Computed values

Task: estimate the r²SCAN+rVV10 result for NiMo3Te4 in P1.
Answer: shear modulus μ 33 GPa and modulus of elasticity in tension 83 GPa

Q: What does r²SCAN+rVV10 give for Sr2Y2Se5 in Pnnm?
A: The atomic volume is 28.2 Å3/atom.

Q: What does r²SCAN+rVV10 give for Y2Cu3As4 in P4/nmm?
A: The heat of formation is -0.84 eV per atom.

Q: What does r²SCAN+rVV10 give for NiIn4C2 in P-3?
A: The atomic volume is 18.8 Å3/atom.

Task: estimate the r²SCAN+rVV10 result for K3Ni2SbO6 in C2/m.
Answer: net spin moment 0.00 μB/atom

Task: estimate the r2SCAN meta-GGA result for Mg15Ni7Al8O15 in P4/mmm.
Answer: mass density 4.43 g cm⁻³, energy relative to competing phases 44 meV/atom, E_coh 5.04 eV per atom and total density of states (TDOS) at E_F 0.11 per eV per atom

Q: What does r2SCAN meta-GGA give for FePdPt in I4mm?
A: The bulk elastic modulus is 204 GPa.

Task: estimate the r2SCAN meta-GGA result for Mn3Zn2Ge5 in P21/m (remark: the magnetic order is undecided).
Answer: maximum magnetic moment on an individual atom 3.39 μB, μ_0M 0.67 T, magnitude of the spin polarization at the Fermi level 12 % and energy change from FM to the most stable non-FM ordering 1 meV per magnetic atom